At the DFT (PBE) level, ordered AlSb0.75As0.25 in Amm2 (+0.8% (001) biaxial strain) shows a strain energy of 0.910 meV/atom and an average in-plane normal stress (+ tensile, − compressive) of 0.655 GPa.
According to GFN1-xTB (tight binding), hcp copper in P63/mmc (+2% biaxial (0001) strain at constant perpendicular cell length) has a strain energy of 5.575 meV/atom and an average in-plane normal stress (+ tensile, − compressive) of 2.883 GPa.
According to DFT (PBEsol), β-Si3N4 in P63/m (+3% uniaxial strain along [0001]) (remark: doubtful) has a strain energy of 13.56 meV/atom.
According to SevenNet-l3i5 (machine-learned potential), Al2GaN3 in Cm (under uniaxial strain of -2.4% in the [100] direction) has a strain energy of 5.547 meV/atom and a uniaxial tensile stress (negative in compression) of -6.736 GPa.
At the rigid-ion Morse (force field) level, ordered Ge0.5Si0.5O2 in P21212 (+1.2% (100) biaxial strain) shows a strain energy of 4.526 meV/atom and an average in-plane normal stress (+ tensile, − compressive) of 6.673 GPa.
According to DFT (PBE), In3Sn in Cmmm (-0.75% (010) biaxial strain) (remark: doubtful) has a strain energy of 0.776 meV/atom.
At the DFT (PBE) level, Mg2CdZnO4 in P4/mmm (+2% uniaxial strain along [110]) shows a strain energy of 2.526 meV/atom and a uniaxial tensile stress (negative in compression) of 3.759 GPa.
At the rigid-ion Morse (force field) level, rutile SnO2 in P42/mnm (+2% biaxial strain in the (001) plane) shows a strain energy of 11.74 meV/atom and an average in-plane normal stress (+ tensile, − compressive) of 7.612 GPa.
At the GFN1-xTB (tight binding) level, As2Ga3P in Cm (under uniaxial strain of +1.2% in the [001] direction) shows a strain energy of 0.782 meV/atom and a uniaxial tensile stress (negative in compression) of 0.899 GPa.
At the r2SCAN meta-GGA level, N4NbO4Ta3 in Cm (-1% (100) biaxial strain) shows a strain energy of 3.135 meV/atom and an average in-plane normal stress (+ tensile, − compressive) of -3.522 GPa.
According to MACE-MPA-0 (machine-learned potential), HfO9Pb3Ti2 in P-3m1 (-3% biaxial (10-10) strain at constant perpendicular cell length) has a strain energy of 25.64 meV/atom and an average in-plane normal stress (+ tensile, − compressive) of -11.48 GPa.
At the r2SCAN meta-GGA level, sphalerite-type cadmium telluride (under uniaxial strain of -0.8% in the [001] direction) shows a strain energy of 0.163 meV/atom and a uniaxial tensile stress (negative in compression) of -0.184 GPa.
According to DFT-LDA, Pb4SeSTe2 in P4/mmm (+4.5% shear strain between [001] and [110]) has a strain energy of 2.628 meV/atom and a shear stress of 0.660 GPa.
According to PET-MAD-S 1.6 (machine-learned potential), Al2C2Nb3Ti in P3m1 (+1.2% (0001) biaxial strain) has a strain energy of 3.792 meV/atom and an average in-plane normal stress (+ tensile, − compressive) of 3.506 GPa.
According to SevenNet-l3i5 (machine-learned potential), BiKTe2 in R-3m (-0.8% (0001) biaxial strain) has a strain energy of 0.662 meV/atom and an average in-plane normal stress (+ tensile, − compressive) of -0.350 GPa.
At the EAM (force field) level, FeCo3 in Cmmm (+0.75% uniaxial strain along [001]) shows a strain energy of 0.140 meV/atom and a uniaxial tensile stress (negative in compression) of 0.837 GPa.
At the PET-OMat-S (machine-learned potential) level, TiVO4 in Cmmm (+4.5% uniaxial strain along [001]) shows a strain energy of 16.18 meV/atom and a uniaxial tensile stress (negative in compression) of 11.07 GPa.
According to PET-OMat-S+D3(BJ) (machine-learned potential), Zr2N2S in P-3m1 (+2.4% biaxial strain in the (11-20) plane) has a strain energy of 13.64 meV/atom and an average in-plane normal stress (+ tensile, − compressive) of 6.232 GPa.
According to Stillinger-Weber (force field), a sheet of ordered W0.5Mo0.5S2 (both in-plane lattice constants changed by +0.5%) has a strain energy of 0.635 meV/atom and a mean normal membrane stress (tension positive) of 0.712 N/m.
According to PET-OMAD-S+D3(BJ) (machine-learned potential), ordered Ga0.5Al0.5As in P3m1 (+0.75% (0001) biaxial strain) has a strain energy of 1.201 meV/atom and an average in-plane normal stress (+ tensile, − compressive) of 1.140 GPa.
At the MACE-MPA-0 (machine-learned potential) level, ordered Zr0.2Ti0.8N in I4/m (-1% (001) biaxial strain) shows a strain energy of 3.730 meV/atom and an average in-plane normal stress (+ tensile, − compressive) of -5.980 GPa.
According to DFT-LDA, AsGa2In2P3 in R3m (under uniaxial strain of +3% in the [0001] direction) has a strain energy of 8.240 meV/atom and a uniaxial tensile stress (negative in compression) of 3.784 GPa.
At the DFT (PBE) level, Ge2MoSi2W in Amm2 (+1% (001) biaxial strain) shows a strain energy of 3.715 meV/atom and an average in-plane normal stress (+ tensile, − compressive) of 4.136 GPa.
According to MACE-MPA-0 (machine-learned potential), ordered Hf0.2Zr0.8N in C2/m (shear strain of +1.5% between the [010] and [100] directions) has a strain energy of 1.386 meV/atom and a shear stress of 2.443 GPa.